Within AM05, Co4Ge4HfZr (Cmmm) is found to have a DOS within ~0.4 eV of EF of 0.727 states/eV per atom.
Within PBEsol, Al2Au4BiSb2Sn3 (I-42m) (cell parameters taken from Au4In2Sn3BiSb2) is found to have a DOS within ~0.4 eV of EF of 0.421 states/eV per atom.
Ba4Ga3Si5 (P3m1) was studied in PBEsol, where its DOS within ~0.4 eV of EF equals 0.442 states/eV per atom, its highest Γ-point phonon frequency of the simulation cell equals 397.6 1/cm and its energy relative to the composition-weighted average of BaSi2 and BaGa2 in their P-3m1 forms equals -37.02 meV atom⁻¹.
Sn3PbGe2Si2 (C2) was studied in LAK, where its DOS within ~0.4 eV of EF equals 0.054 states/eV per atom.
Within PBEsol, Al3CuRu2 (P4/mmm) is found to have a DOS within ~0.4 eV of EF of 0.404 states/eV per atom.
Mg2O3S3ScW (P1) was studied in WC, where its DOS within ~0.4 eV of EF equals 0.280 states/eV per atom.
Within r2SCAN-L, AlIn3Y6Zn2 (I4mm) is found to have a DOS within ~0.4 eV of EF of 0.588 states/eV per atom.
copper gallium ditelluride (CuGaTe2) (Cm) was studied in HSEsol, where its DOS within ~0.4 eV of EF equals 0.071 states/eV per atom.